Simulation summary

CaNiC (P4/mmm); r2SCAN meta-GGA (remark: the magnetic order is undecided); max. atomic moment 0.33 μ_B; magnetisation μ0M 0.00 T; absolute DOS spin polarization at EF 0.0 %; FM stabilisation energy against the most favourable competing order -3 meV per magnetic atom
LaNi2Sb2 (P4/nmm); DFT (PBEsol); D_calc 8.44 g/cm^3; density of states at the Fermi energy 0.43 per eV per atom
Sr4TlGe3 (Imm2); r2SCAN meta-GGA; total magnetic moment per atom 0.00 μB/atom
LiMgPt2Sb2 (P-4m2), wavelength: 633, thickness: 10; PBEsol, for the best-conducting or the mean polarisation; energy ħω_pl of the lowest plasma resonance (highest-conductivity or mean polarisation) 15.34 eV
K2CdGe2F12 (I-4); r2SCAN meta-GGA; theoretical minimum vertical gap between the valence and conduction bands 6.07 eV
Cu3Ga3Se4Br4 (P-4); r2SCAN, averaged at 300 K; direction-averaged hole mass 1.64 m0
Th4MoRuC4 (Cmmm); r2SCAN meta-GGA; max. atomic moment 0.57 μ_B; magnetisation μ0M 0.00 T; absolute DOS spin polarization at EF 0.0 %; FM stabilisation energy against the most favourable competing order -20 meV per magnetic atom
Hf3Ir (I-42m); DFT (PBEsol); atomic volume 19.6 Å3/atom
BaLa3SnSe3 (Pm-3m), element: La; r2SCAN+rVV10; principal EFG component Vzz at La -11.13 10²¹ V/m²; asymmetry parameter of the electric field gradient at the lanthanum site 0.00; ¹³⁹La quadrupolar coupling constant 55.44 MHz; highest nuclear quadrupole resonance frequency of lanthanum-139 11.88 MHz
NdReOsB2 (F222); r2SCAN meta-GGA (remark: 4f levels left out); theoretical electronic band gap 0.00 eV
Hg3V2O8 (P2_1/c); r2SCAN meta-GGA; mean refractive index change per unit pressure 30.48 10⁻³ per GPa; largest stress-optical coefficient 34.22 per TPa; maximum acousto-optic figure of merit M2 for longitudinal waves 61.95 10⁻¹⁵ s³/kg; Brillouin figure (n⁷p²/ρv)_max 834.5 10⁻⁹ m² s/kg
Cu2UO2Cl4 (I4/m); r2SCAN+D4; atomic volume 22.4 Å3/atom
K2(HTeO3)2·H2O (P2_1); r2SCAN meta-GGA; formation energy from the elements -1.27 eV per atom
KBa4Nb3S12 (P2_1); r2SCAN+rVV10; formation energy from the elements -1.69 eV per atom
CaPtGe3 (I4mm); r2SCAN meta-GGA; highest Γ-point phonon frequency without LO–TO splitting 245 1/cm; minimum optical vibrational frequency 87 1/cm; in-phase vibration frequency of Ca and its periodic replicas 125 1/cm
MoTcZn (C2/m), NSP calculation; r2SCAN meta-GGA; D_calc 9.70 g/cm^3; cohesive energy 4.39 eV per atom; density of states at the Fermi energy 0.682 per eV per atom
CsScH4 (P4/mmm); r2SCAN+rVV10; formation energy from the elements -0.37 eV per atom
Ni6SiTe2 (I4mm); r2SCAN meta-GGA (remark: the magnetic order is undecided); max. atomic moment 0.09 μ_B; magnetisation μ0M 0.02 T; absolute DOS spin polarization at EF 1 %; FM stabilisation energy against the most favourable competing order 1 meV per magnetic atom
Ta2Pt2GaAl (Cmcm); HSE06 hybrid DFT; theoretical electronic band gap 0.00 eV
LiZnI5 (P1); r2SCAN meta-GGA; formation energy from the elements -0.67 eV per atom
Li12Cd3Al3Sn2 (R3m); r2SCAN meta-GGA; total magnetic moment per atom 0.00 μB/atom
NaHgAs (P4/nmm); HSE06 hybrid DFT; theoretical electronic band gap 0.00 eV
Rb2TaO3(OH) (Cm); DD-r2SCANH with spin-orbit coupling; theoretical electronic band gap 5.17 eV
K3PdH3 (P4/mbm); r2SCAN+rVV10; theoretical minimum vertical gap between the valence and conduction bands 2.09 eV